Computed values

Within PBEsol, Ir3Zn2 (R-3m) is found to have a single-crystal elastic constant C33 of 449.8 GPa, a single-crystal elastic constant C44 of 72.51 GPa, a Hill-averaged Poisson ratio of 0.317, a longitudinal wave velocity of the polycrystalline aggregate of 4.880 km/s, a S-wave velocity of the polycrystalline material of 2.526 km/s and a Debye temperature Θ_D from the average sound velocity of 351.4 K.
Sc4PdIn3 (P4/mmm) was studied in PBEsol, where its single-crystal elastic constant C33 equals 92.74 GPa, its single-crystal elastic constant C44 equals 56.92 GPa and its Hill-averaged Poisson ratio equals 0.324.
Within HSE06, BaSrRh6Zn4 (P6/mmm) is found to have a single-crystal elastic constant C33 of 219.5 GPa, a single-crystal elastic constant C44 of 55.53 GPa, a maximum zone-centre vibrational frequency of the computational cell of 273.8 cm-1, a SrRh3Zn2–BaRh3Zn2 mixing energy (P6/mmm endmembers as reference) of 3.762 meV/atom, a Hill-averaged Poisson ratio of 0.306 and a longitudinal wave velocity of the polycrystalline aggregate of 4.650 km/s.
Within PBEsol, Zr2TiN (P63/mmc) is found to have a single-crystal elastic constant C33 of 253.3 GPa, a single-crystal elastic constant C44 of 56.61 GPa, a Hill-averaged Poisson ratio of 0.288, a longitudinal wave velocity of the polycrystalline aggregate of 6.133 km/s, a S-wave velocity of the polycrystalline material of 3.347 km/s and a Debye temperature Θ_D from the average sound velocity of 437.9 K.
Ru3PtGa4 (R-3m) was studied in PBEsol, where its single-crystal elastic constant C33 equals 352.9 GPa, its single-crystal elastic constant C44 equals 101.1 GPa, its Hill-averaged Poisson ratio equals 0.304, its longitudinal wave velocity of the polycrystalline aggregate equals 5.473 km/s, its S-wave velocity of the polycrystalline material equals 2.905 km/s and its Debye temperature Θ_D from the average sound velocity equals 405.2 K.
Within PBEsol, Ir2AuZn3 (P4/mmm) is found to have a single-crystal elastic constant C33 of 277.7 GPa, a single-crystal elastic constant C44 of 92.66 GPa, a Hill-averaged Poisson ratio of 0.347, a longitudinal wave velocity of the polycrystalline aggregate of 4.319 km/s, a S-wave velocity of the polycrystalline material of 2.093 km/s and a Debye temperature Θ_D from the average sound velocity of 290.8 K.
Within r²SCAN, BeCd2HgTe4 (I-42m) is found to have a single-crystal elastic constant C33 of 60.70 GPa, a single-crystal elastic constant C44 of 24.40 GPa, a BeCd3Te4–BeHg3Te4 mixing energy (I-42m endmembers as reference) of 0.595 meV/atom, a Hill-averaged Poisson ratio of 0.318, a longitudinal wave velocity of the polycrystalline aggregate of 3.336 km/s and a S-wave velocity of the polycrystalline material of 1.722 km/s.
Ta4CoAl (P4/mcc) was studied in PBEsol, where its single-crystal elastic constant C33 equals 386.0 GPa, its single-crystal elastic constant C44 equals 95.10 GPa, its Hill-averaged Poisson ratio equals 0.290, its longitudinal wave velocity of the polycrystalline aggregate equals 4.903 km/s, its S-wave velocity of the polycrystalline material equals 2.666 km/s and its Debye temperature Θ_D from the average sound velocity equals 350.6 K.
Within PBEsol, CoAuSn2 (P-3m1) is found to have a single-crystal elastic constant C33 of 227.0 GPa, a single-crystal elastic constant C44 of 62.60 GPa and a Hill-averaged Poisson ratio of 0.325.
Within HSE06, Y2AgSn (P4/mmm) is found to have a single-crystal elastic constant C33 of 89.45 GPa, a single-crystal elastic constant C44 of 41.21 GPa and a Hill-averaged Poisson ratio of 0.303.
Pt2Ga2Al (P-3m1) was studied in PBEsol, where its single-crystal elastic constant C33 equals 285.3 GPa, its single-crystal elastic constant C44 equals 51.57 GPa, its Hill-averaged Poisson ratio equals 0.337, its longitudinal wave velocity of the polycrystalline aggregate equals 4.520 km/s, its S-wave velocity of the polycrystalline material equals 2.240 km/s and its Debye temperature Θ_D from the average sound velocity equals 296.6 K.
Within PBEsol, Cs3InBr4 (I4/mmm) is found to have a single-crystal elastic constant C33 of 32.49 GPa, a single-crystal elastic constant C44 of 2.90 GPa, a maximum zone-centre vibrational frequency of the computational cell of 92.55 cm-1, a Hill-averaged Poisson ratio of 0.322, a longitudinal wave velocity of the polycrystalline aggregate of 2.339 km/s and a S-wave velocity of the polycrystalline material of 1.198 km/s.
Within PBEsol, Ru4Ir4Co (I4/mmm) is found to have a single-crystal elastic constant C33 of 583.4 GPa, a single-crystal elastic constant C44 of 276.4 GPa, a Hill-averaged Poisson ratio of 0.234, a longitudinal wave velocity of the polycrystalline aggregate of 6.231 km/s, a S-wave velocity of the polycrystalline material of 3.670 km/s and a Debye temperature Θ_D from the average sound velocity of 510.7 K.
Within r²SCAN, Sr4CaZn (P4/mmm) is found to have a single-crystal elastic constant C33 of 23.98 GPa, a single-crystal elastic constant C44 of 10.64 GPa, a Hill-averaged Poisson ratio of 0.268, a longitudinal wave velocity of the polycrystalline aggregate of 3.101 km/s, a S-wave velocity of the polycrystalline material of 1.746 km/s and a Debye temperature Θ_D from the average sound velocity of 163.2 K.
Within PBEsol, Hf7C2N5 (I4/mmm) is found to have a single-crystal elastic constant C33 of 597.2 GPa, a single-crystal elastic constant C44 of 155.1 GPa and a Hill-averaged Poisson ratio of 0.224.
NbPd3 (P6_3/mmc) was studied in r²SCAN, where its single-crystal elastic constant C33 equals 349.6 GPa, its single-crystal elastic constant C44 equals 61.03 GPa, its Hill-averaged Poisson ratio equals 0.322, its longitudinal wave velocity of the polycrystalline aggregate equals 5.422 km/s, its S-wave velocity of the polycrystalline material equals 2.779 km/s and its Debye temperature Θ_D from the average sound velocity equals 373.3 K.
Within PBEsol, Mn8Si (I4/mmm) is found to have a single-crystal elastic constant C33 of 368.7 GPa, a single-crystal elastic constant C44 of 191.8 GPa, a Hill-averaged Poisson ratio of 0.337, a longitudinal wave velocity of the polycrystalline aggregate of 7.223 km/s, a S-wave velocity of the polycrystalline material of 3.580 km/s and a Debye temperature Θ_D from the average sound velocity of 546.6 K.
Within PBEsol, Pb2CdSeTe2 (P3m1) is found to have a single-crystal elastic constant C33 of 70.16 GPa, a single-crystal elastic constant C44 of 25.23 GPa, a Hill-averaged Poisson ratio of 0.332, a longitudinal wave velocity of the polycrystalline aggregate of 3.087 km/s, a S-wave velocity of the polycrystalline material of 1.548 km/s and a Debye temperature Θ_D from the average sound velocity of 167.4 K.
Within r²SCAN, BaMnCoP2 (I-4m2) is found to have a single-crystal elastic constant C33 of 121.6 GPa, a single-crystal elastic constant C44 of 52.75 GPa, a Hill-averaged Poisson ratio of 0.244, a longitudinal wave velocity of the polycrystalline aggregate of 5.487 km/s, a S-wave velocity of the polycrystalline material of 3.194 km/s and a Debye temperature Θ_D from the average sound velocity of 403.0 K.
NaF3 (R-3m) was studied in vdW-DF2, where its single-crystal elastic constant C33 equals 87.44 GPa, its single-crystal elastic constant C44 equals 2.24 GPa and its Hill-averaged Poisson ratio equals 0.408.
Ti2Co3Ni4Al5 (P4mm) was studied in PBEsol, where its single-crystal elastic constant C33 equals 253.6 GPa, its single-crystal elastic constant C44 equals 111.7 GPa and its Hill-averaged Poisson ratio equals 0.312.
Within PBEsol, Fe3Al5 (P4/mmm) is found to have a single-crystal elastic constant C33 of 219.9 GPa, a single-crystal elastic constant C44 of 148.8 GPa, a Hill-averaged Poisson ratio of 0.227, a longitudinal wave velocity of the polycrystalline aggregate of 7.727 km/s, a S-wave velocity of the polycrystalline material of 4.590 km/s and a Debye temperature Θ_D from the average sound velocity of 656.8 K.
WCoGe2Si2 (P4/mmm) was studied in PBEsol, where its single-crystal elastic constant C33 equals 349.3 GPa, its single-crystal elastic constant C44 equals 82.01 GPa and its Hill-averaged Poisson ratio equals 0.266.
Within HSE06, ZnAl2SiAs4 (I-42m) is found to have a single-crystal elastic constant C33 of 116.8 GPa, a single-crystal elastic constant C44 of 58.87 GPa, a Hill-averaged Poisson ratio of 0.249, a longitudinal wave velocity of the polycrystalline aggregate of 5.726 km/s, a S-wave velocity of the polycrystalline material of 3.309 km/s and a Debye temperature Θ_D from the average sound velocity of 388.5 K.
Within PBEsol, Cu7Zn2 (P-62m) is found to have a single-crystal elastic constant C33 of 262.6 GPa, a single-crystal elastic constant C44 of 25.95 GPa, a Hill-averaged Poisson ratio of 0.360, a longitudinal wave velocity of the polycrystalline aggregate of 4.874 km/s, a S-wave velocity of the polycrystalline material of 2.278 km/s and a Debye temperature Θ_D from the average sound velocity of 335.3 K.
Within PBEsol, Be2GeSiAs4 (I-4) is found to have a single-crystal elastic constant C33 of 134.6 GPa, a single-crystal elastic constant C44 of 67.40 GPa, a maximum zone-centre vibrational frequency of the computational cell of 558.6 cm-1, a Hill-averaged Poisson ratio of 0.216, a longitudinal wave velocity of the polycrystalline aggregate of 5.820 km/s and a S-wave velocity of the polycrystalline material of 3.501 km/s.
Within PBEsol, Ti4NbN4 (I4/m) is found to have a single-crystal elastic constant C33 of 469.3 GPa, a single-crystal elastic constant C44 of 132.8 GPa, a Hill-averaged Poisson ratio of 0.257, a longitudinal wave velocity of the polycrystalline aggregate of 8.845 km/s, a S-wave velocity of the polycrystalline material of 5.058 km/s and a Debye temperature Θ_D from the average sound velocity of 765.1 K.
V4AuAsN2 (P-6m2) was studied in PBEsol, where its single-crystal elastic constant C33 equals 348.3 GPa, its single-crystal elastic constant C44 equals 97.67 GPa, its Hill-averaged Poisson ratio equals 0.314, its longitudinal wave velocity of the polycrystalline aggregate equals 6.231 km/s, its S-wave velocity of the polycrystalline material equals 3.244 km/s and its Debye temperature Θ_D from the average sound velocity equals 476.4 K.
TiRh4Al5 (P4/mmm) was studied in PBEsol, where its single-crystal elastic constant C33 equals 234.9 GPa, its single-crystal elastic constant C44 equals 122.2 GPa, its Hill-averaged Poisson ratio equals 0.270, its longitudinal wave velocity of the polycrystalline aggregate equals 6.572 km/s, its S-wave velocity of the polycrystalline material equals 3.688 km/s and its Debye temperature Θ_D from the average sound velocity equals 510.8 K.
HfTiAuCu (P4mm) was studied in PBEsol, where its single-crystal elastic constant C33 equals 225.3 GPa, its single-crystal elastic constant C44 equals 90.12 GPa and its Hill-averaged Poisson ratio equals 0.304.
Mg2La2Sb2N (I4/mmm) was studied in PBEsol, where its single-crystal elastic constant C33 equals 142.8 GPa, its single-crystal elastic constant C44 equals 24.68 GPa, its Hill-averaged Poisson ratio equals 0.248, its longitudinal wave velocity of the polycrystalline aggregate equals 4.472 km/s, its S-wave velocity of the polycrystalline material equals 2.588 km/s and its Debye temperature Θ_D from the average sound velocity equals 299.0 K.
MoIr6Ga (P4/mmm) was studied in PBEsol, where its single-crystal elastic constant C33 equals 534.8 GPa, its single-crystal elastic constant C44 equals 238.0 GPa, its maximum zone-centre vibrational frequency of the computational cell equals 204.2 cm-1, its Hill-averaged Poisson ratio equals 0.276, its longitudinal wave velocity of the polycrystalline aggregate equals 5.421 km/s and its S-wave velocity of the polycrystalline material equals 3.016 km/s.